Formula, System, Theory, Remark, Result
Pt(111) (clean surface), "reaction Ru(tmm)(CO)3 → Ru(tmm)(CO)2* + CO* (Ru(tmm)(CO)3 = tricarbonyl(trimethylenemethane)ruthenium) at a full inhibitor layer of butylphosphonic acid (bound by BuPO3H2 → PC4H10O3* + ½ H2; 4.8 per nm²), 1.67 nm² surface unit cell, gas-phase pressure of 10 Pa", transition-state theory on optB88-vdW//r2SCAN+rVV10, "not checked against measurements; from a constrained structure, not a true saddle; the final products' energy is unknown; the inhibitors move aside, over an unknown barrier; with estimated vibrations", "log10(r_net / s⁻¹) per site at 150 °C, competing reactions neglected -38.1; log10(r_net / s⁻¹) per site at 250 °C, competing reactions neglected -31.2; log10(r_net / s⁻¹) per site at 350 °C, competing reactions neglected -26.5"
W(110) (clean surface), "reaction MoCl5 → MoCl4* + Cl* at a full inhibitor layer of 1-octanethiol (bound by OctSH → C8H17S* + ½ H2; 6.1 per nm²), 1.48 nm² surface unit cell, gas-phase pressure of 10 Pa", transition-state theory on rev-vdW-DF2//r2SCAN+rVV10, "not checked against measurements; from a constrained structure, not a true saddle; the adsorbed precursor is ionized, so this holds only at about one per cell; the final products' energy is unknown; the top may be a constrained point on the way into the layer; with estimated vibrations", "log10(r_net / s⁻¹) per site at 250 °C, competing reactions neglected -46.1; log10(r_net / s⁻¹) per site at 400 °C, competing reactions neglected -36.1; log10(r_net / s⁻¹) per site at 550 °C, competing reactions neglected -29.7"
"Si₀.₅Ge₀.₅(100):OH,H with OH on Si and H on Ge in each dimer, alternating sides along the row", "reaction O-H* + RuO4 → O-RuO3(OH)*, 1.22 nm² surface unit cell, gas-phase pressure of 10 Pa", transition-state theory on r2SCAN+rVV10, "this method missed its lab check on sticking probabilities; a lower path may exist; a lower, reacted state exists; an electron probably moves on adsorption; one random arrangement of the alloy; the product can fall back, so it assumes a further step that takes 1 s; with estimated vibrations", "log10(r_net / s⁻¹) per site at 150 °C, competing reactions neglected -6.3; log10(r_net / s⁻¹) per site at 250 °C, competing reactions neglected -7.7; log10(r_net / s⁻¹) per site at 350 °C, competing reactions neglected -8.6; log10(r_net / s⁻¹) per site at 450 °C, competing reactions neglected -9.3"
amorphous Si₃N₄ functionalized with fluorine at 4.3 atoms/nm² and NH at 4.3 groups/nm², "reaction N-H* + Hf(OtBu)4 → N-Hf(OtBu)3* + tBuOH (Hf(OtBu)4 = tetrakis(tert-butoxo)hafnium), 1.16 nm² surface unit cell, gas-phase pressure of 10 Pa", transition-state theory on HSE06-D3(BJ)//r2SCAN+rVV10, r2SCAN+rVV10 missed its lab check on sticking probabilities; crowded by its periodic images; its edge-sharing tetrahedra may be unusually reactive; one patch of a glass that a learned potential made; the slab has a lower form, "log10(r_net / s⁻¹) per site at 150 °C, competing reactions neglected 2.3; log10(r_net / s⁻¹) per site at 250 °C, competing reactions neglected 0.8; log10(r_net / s⁻¹) per site at 350 °C, competing reactions neglected -0.2; log10(r_net / s⁻¹) per site at 450 °C, competing reactions neglected -0.9"
"pristine cubic TaN(100), distorted", "inhibitor layer of butylphosphonic acid (bound by BuPO3H2 → PC4H10O3* + ½ H2), 1.54 nm² periodic slab model", RPBE//r2SCAN+rVV10, r2SCAN+rVV10 missed its lab check on layers' densities and losses; its electronic state is in doubt; r2SCAN+rVV10's magnetism here may be an artefact, coverage-dependent reaction energy per added molecule (0 to 0.6 molecules per nm²) -1.93 eV
clean TiN (100) facet, "reaction [C6H5N]H* + AlH3(NMe3) → [C6H5N]AlH2(NMe3)* + H2 (AlH3(NMe3) = trihydrido(trimethylamine)aluminium) at a full inhibitor layer of aniline (bound by aniline → C6H6N* + ½ H2; 4.5 per nm²), 1.78 nm² periodic slab model", rev-vdW-DF2//r2SCAN+rVV10, not checked against measurements, "transition-state energy relative to the separated reactants 2.04 eV; reaction energy before product desorption, relative to the separated reactants 1.10 eV; reaction energy including product desorption, relative to the separated reactants 0.84 eV"
(3 OH + 1 H₂O) per 4 top Ga atoms on GaN(0001), "reaction O-H* + Ru(tmm)(CO)3 → O-Ru(CO)3(tmm·H)* (Ru(tmm)(CO)3 = tricarbonyl(trimethylenemethane)ruthenium), 1.05 nm² surface unit cell, gas-phase pressure of 10 Pa", transition-state theory on ωB97M-V//r2SCAN+rVV10, r2SCAN+rVV10 missed its lab check on sticking probabilities; includes a surface proton's move; other bonds change too; the polar slab has an unscreened field; the slab has a lower form; with estimated vibrations, "lg(k_rev/s⁻¹), T = 250 °C 4.8"
"Cu₂O(100), 5.6 bridging OH per nm², as native-oxide model for Cu, with O-MoOCl₃* from MoOCl₄ + O-H* → O-MoOCl₃* + HCl", "H2 adsorbed, 1.43 nm² surface unit cell, gas-phase pressure of 10 Pa", transition-state theory on rev-vdW-DF2//r2SCAN+rVV10, not checked against measurements; the precursor's own reaction is doubtful, "log10(θ) at adsorption-desorption equilibrium for the intact molecule, 250 °C, reactions ignored -7.1"
"amorphous WO₃ with an OH density of 4.1 nm⁻², as a model of native W oxide", "reaction C5H13O2Si* + H* → C3H8 + C2H6O2Si* at a full inhibitor layer of trimethoxy(propyl)silane (bound by Si(nPr)(OMe)3 + H* → SiC5H13O2* + CH4O; 2.0 per nm²), 1.46 nm² periodic slab model", r2SCAN+rVV10, this method missed its lab check on layers' densities and losses; one patch of a glass that a learned potential made, "E_rxn, adsorbed final state 1.74 eV"
amorphous SiO2 with 4.1 OH per nm², "reaction [C2H3O2]* + Mo(MeCp)(CO)2(NO) → [C2H3O2]Mo(MeCp)(CO)(NO)* + CO (Mo(MeCp)(CO)2(NO) = dicarbonyl(methylcyclopentadienyl)(nitrosyl)molybdenum) at a full inhibitor layer of acetic acid (bound by AcOH + OH* → C2H3O2* + H2O; 3.4 per nm²), less one molecule per cell,, 1.45 nm² cell, gas at 10 Pa", transition-state theory on ωB97M-V//r2SCAN+rVV10, "not checked against measurements; from a constrained structure, not a true saddle; one patch of a glass that a learned potential made; the separated products may be too high; the slab has a lower form; with estimated vibrations", "log10(r_net / s⁻¹) per site at 150 °C, competing reactions neglected -9.0; log10(r_net / s⁻¹) per site at 250 °C, competing reactions neglected -7.6; log10(r_net / s⁻¹) per site at 350 °C, competing reactions neglected -6.6"
hydroxylated monoclinic HfO₂(1̄11) slab with a terminal OH density of 2.3 nm⁻² and a bridging OH density of 2.3 nm⁻², "reaction Ru(tmm)(CO)3 → Ru(tmm)(CO)2* + CO (Ru(tmm)(CO)3 = tricarbonyl(trimethylenemethane)ruthenium) at a full inhibitor layer of (dimethylamino)trimethylsilane (bound by SiMe3(NMe2) + H* → SiC3H9* + C2H7N; 3.1 per nm²), less one molecule per cell,, 1.31 nm² surface unit cell, gas-phase pressure of 10 Pa", transition-state theory on optB88-vdW//r2SCAN+rVV10, not checked against measurements; the reference layer relaxed to a lower form; with estimated vibrations, "log10 of the surface reaction rate constant relative to the adsorbed state, k in s⁻¹, T = 250 °C -8.9"
a-Al₂O₃ (7.2 OH/nm²), "reaction O-H* + InMe3 → O-InMe2* + CH4 (InMe3 = trimethylindium) at a full inhibitor layer of (dimethylamino)trimethylsilane (bound by SiMe3(NMe2) + H* → SiC3H9* + C2H7N; 2.7 per nm²), less one molecule per cell,, 1.11 nm² periodic slab model", r2SCAN+rVV10, one patch of a glass that a learned potential made; the slab has a lower form, partial charge of the reacting H atom at the transition state from Bader analysis 0.47 e; partial charge of the reacting In atom at the transition state from Bader analysis 1.40 e; partial charge of the reacting C atom at the transition state from Bader analysis -0.49 e
Mo(110) (clean surface), "reaction [C4H9S]* + MoO2(acac)2 → acac* + [C4H9S]MoO2(acac) (MoO2(acac)2 = bis(acetylacetonato)dioxomolybdenum) at a full inhibitor layer of butanethiol (bound by BuSH → C4H9S* + ½ H2; 5.9 per nm²), less one molecule per cell,, 1.54 nm² surface unit cell, gas-phase pressure of 10 Pa", transition-state theory on rev-vdW-DF2//r2SCAN+rVV10, "not checked against measurements; from a constrained structure, not a true saddle; the separated products may be too high; the top may be a constrained point on the way into the layer; with estimated vibrations", "log10(r_net / s⁻¹) per site at 150 °C, competing reactions neglected -35.3; log10(r_net / s⁻¹) per site at 250 °C, competing reactions neglected -29.1; log10(r_net / s⁻¹) per site at 350 °C, competing reactions neglected -24.8"
"wurtzite-structure (B4) CoO(0001) with 5.7 bridging OH per nm², standing in for the native oxide of cobalt", "reaction O-[C6H11]* + Hf(NMe2)4 → O-Hf(NMe2)3* + [C6H11]NMe2* (Hf(NMe2)4 = tetrakis(dimethylamido)hafnium) at a full inhibitor layer of 3-hexyne (bound by hexyne + H* → C6H11*; 2.8 per nm²), 1.40 nm² surface unit cell, gas-phase pressure of 10 Pa", transition-state theory on rev-vdW-DF2//r2SCAN+rVV10, "not checked against measurements; from a constrained structure, not a true saddle; other bonds change too; the final products' energy is unknown; this method nearly closes the oxide's gap; with estimated vibrations", "log10(r_net / s⁻¹) per site at 150 °C, competing reactions neglected -47.0; log10(r_net / s⁻¹) per site at 250 °C, competing reactions neglected -39.0; log10(r_net / s⁻¹) per site at 350 °C, competing reactions neglected -33.6"
bare Cu(111), "reaction [C6H6N]* + RuCpEt(CO)2 → Et* + [C6H6N]Ru(C5H5)(CO)2 (RuCpEt(CO)2 = dicarbonyl(cyclopentadienyl)(ethyl)ruthenium) at a full inhibitor layer of aniline (bound by aniline → C6H6N* + ½ H2; 5.4 per nm²), less one molecule per cell,, 1.48 nm² cell, gas at 10 Pa", transition-state theory on r2SCAN+rVV10, "not checked against measurements; a lower path may exist; a surface atom is drawn up, over an unknown barrier; from a constrained structure, not a true saddle; with estimated vibrations", "log10 of the frequency factor for reaction of the adsorbed molecule in s⁻¹ at 250 °C 12.2; log10 of the surface reaction rate constant relative to the adsorbed state, k in s⁻¹, T = 250 °C -30.2"
a-InGaZnO₄ (6.9 OH/nm²), "reaction O-H* + RuCp2 → O-Ru(C5H5)* + CpH (RuCp2 = bis(cyclopentadienyl)ruthenium), 1.16 nm² periodic slab model", r2SCAN+rVV10, not checked against measurements; one patch of a glass that a learned potential made; the slab has a lower form, "reaction energy before product desorption, relative to the separated reactants 0.10 eV; reaction energy including product desorption, relative to the separated reactants 1.80 eV; overall reaction energy, separated reactants to separated products (annealed surface) 1.64 eV; desorption energy of the gaseous by-product 1.70 eV"
Ru(0001) with O adatoms occupying 25% of the hcp hollow sites in a (2×2) array, "reaction MoCl5 → MoCl4* + Cl* at a full inhibitor layer of aniline (bound by aniline → C6H6N* + ½ H2; 4.0 per nm²), 1.76 nm² periodic slab model", r2SCAN+rVV10, not checked against measurements; the top may be a constrained point on the way into the layer, "transition-state energy relative to the separated reactants -1.04 eV; shift of the transition-state energy by the inhibitor, inhibited less uninhibited surface, each at its best site 3.17 eV"
"model native oxide of Mo: a-MoO₃, 4.1 OH nm⁻²", "reaction Ru(EtCp)2 → C14H17Ru* + H* (by C-H scission; Ru(EtCp)2 = bis(ethylcyclopentadienyl)ruthenium) at a full inhibitor layer of aniline (bound by aniline + OH* → C6H6N* + H2O; 2.7 per nm²), 1.46 nm² surface unit cell, gas-phase pressure of 10 Pa", transition-state theory on optB88-vdW//r2SCAN+rVV10, "not checked against measurements; from a constrained structure, not a true saddle; one patch of a glass that a learned potential made; the product can fall back, so it assumes a further step that takes 1 s; with estimated vibrations", "log10(r_net / s⁻¹) per site at 150 °C, competing reactions neglected -6.2; log10(r_net / s⁻¹) per site at 250 °C, competing reactions neglected -7.3; log10(r_net / s⁻¹) per site at 350 °C, competing reactions neglected -8.3"
a-Ta₂O₅ (4.7 OH/nm²), "tricarbonyl(trimethylenemethane)ruthenium adsorbed on a full inhibitor layer of butylphosphonic acid (bound by BuPO3H2 + OH* → PC4H10O3* + H2O; 4.7 per nm²), less one molecule per cell,, 1.27 nm² surface unit cell, gas-phase pressure of 10 Pa", transition-state theory on ωB97M-V//r2SCAN+rVV10, not checked against measurements; one patch of a glass that a learned potential made; the reference layer relaxed to a lower form; the slab has a lower form; with estimated vibrations, "log10(θ) at adsorption-desorption equilibrium for the intact molecule, 250 °C, reactions ignored -7.3"
bare Cu(111) compared with GaN(0001) terminated on its top Ga atoms by OH (three sites in four) and H₂O (one site in four), "initial uptake of HfCl4 with no inhibitor, 10 Pa precursor partial pressure", transition-state theory on rev-vdW-DF2//r2SCAN+rVV10 (no better than guessing on published processes), "this method missed its lab check on sticking probabilities; first steps on ideal surfaces, not a film's selectivity; the limits are for a further step that takes 1 s or no time; the slab has a lower form; this approach missed its lab check on selectivity; uptake on GaN may be too high", lower bound on the orders of magnitude by which uptake is faster on Cu(111) than on GaN at 150 °C -8.8; lower bound on the orders of magnitude by which uptake is faster on Cu(111) than on GaN at 250 °C -10.2; lower bound on the orders of magnitude by which uptake is faster on Cu(111) than on GaN at 350 °C -11.1; upper limit of the log10 uptake-rate ratio Cu(111)/GaN at 150 °C 0.0; upper limit of the log10 uptake-rate ratio Cu(111)/GaN at 250 °C 0.0; upper limit of the log10 uptake-rate ratio Cu(111)/GaN at 350 °C -0.1
pristine W-terminated WC(0001) surface, "reaction Ru(tmm)(CO)3 → Ru(tmm)(CO)2* + CO* (Ru(tmm)(CO)3 = tricarbonyl(trimethylenemethane)ruthenium), 0.88 nm² periodic slab model", RPBE//r2SCAN+rVV10, r2SCAN+rVV10 missed its lab check on barriers; a lower path may exist; the adsorbed molecule has a nearly broken bond, barrier height measured from the adsorbed state 0.31 eV
bare TiN(100) versus amorphous Si3N4 with 4.3 NH2 and 4.3 NH per nm², "initial uptake of tris(acetylacetonato)iridium with no inhibitor, precursor at 10 Pa", transition-state theory on r2SCAN+rVV10 (no better than guessing on published processes), "this method missed its lab check on sticking probabilities; first steps on ideal surfaces, not a film's selectivity; one patch of a glass that a learned potential made; the slab has a lower form; this approach missed its lab check on selectivity; uptake on TiN(100) may be too high", base-10 logarithm of the TiN(100)-to-Si₃N₄ uptake rate ratio at 150 °C 16.5; base-10 logarithm of the TiN(100)-to-Si₃N₄ uptake rate ratio at 250 °C 14.7; base-10 logarithm of the TiN(100)-to-Si₃N₄ uptake rate ratio at 350 °C 13.5
pristine C54-TiSi₂(001), "reaction [C6H6N]* + MoCl5 → Cl* + [C6H6N]MoCl4 at a full inhibitor layer of aniline (bound by aniline → C6H6N* + H*; 4.5 per nm²), 1.57 nm² surface unit cell, gas-phase pressure of 10 Pa", transition-state theory on r2SCAN+rVV10, "not checked against measurements; from a constrained structure, not a true saddle; the slab has a lower form; with estimated vibrations", log10 of the reaction probability at 400 °C -12.8
amorphous TiO₂ with 4.1 OH/nm² after O-H* + Mo(cht)(CO)₃ → O-Mo(CO)₃(cht·H)*, "reaction Mo(CO)3(cht·H)* + H2 → Mo(CO)2(cht·H)(H2)* + CO, 1.46 nm² periodic slab model", r2SCAN+rVV10, one patch of a glass that a learned potential made, length of the new Mo-H bond in the product 1.95 Å
clean ruthenium (0001) versus OH-terminated amorphous HfO₂ (6.7 OH/nm²), "initial uptake of tris(acetylacetonato)ruthenium with no inhibitor, 10 Pa precursor partial pressure", transition-state theory on rev-vdW-DF2//r2SCAN+rVV10 (no better than guessing on published processes), "this method missed its lab check on sticking probabilities; first steps on ideal surfaces, not a film's selectivity; one patch of a glass that a learned potential made; this approach missed its lab check on selectivity; uptake on Ru(0001) may be too high", "lg of the substrate-to-substrate uptake rate ratio, Ru(0001) divided by HfO₂, T = 150 °C 10.6; lg of the substrate-to-substrate uptake rate ratio, Ru(0001) divided by HfO₂, T = 250 °C 10.1; lg of the substrate-to-substrate uptake rate ratio, Ru(0001) divided by HfO₂, T = 350 °C 9.8"
Rh(111) (clean surface), "full inhibitor layer of (dimethylamino)trimethylsilane (bound by SiMe3(NMe2) → SiC5H14N* + ½ H2), supercell area 0.99 nm², surface density 2.0 molecules per nm²", r2SCAN+rVV10, -, mean surface-adsorbate C-Rh bond length 2.08 Å; mean surface-adsorbate N-Rh bond length 2.22 Å; mean Bader (QTAIM) charge of a molecule's largest adsorbed fragment -0.16 e; Δμ per cell vs. the uninhibited surface (positive for positive end outward) 1.00 e Å
native-oxide model for ruthenium consisting of a disordered RuO₂ layer on Ru(0001) with 3.8 OH per square nanometre, "reaction Ti(NMe2)4 → Ti(NMe2)3* + NMe2* (Ti(NMe2)4 = tetrakis(dimethylamido)titanium), 1.57 nm² surface unit cell, gas-phase pressure of 10 Pa", transition-state theory on rev-vdW-DF2//r2SCAN+rVV10, this method missed its lab check on sticking probabilities; includes a change of the surface's moments; includes a rearrangement of the surface; its electronic state is in doubt; one patch of a glass that a learned potential made; other bonds change too; with estimated vibrations, "log10 of the surface reaction rate constant relative to the adsorbed state, k in s⁻¹, T = 250 °C -2.2"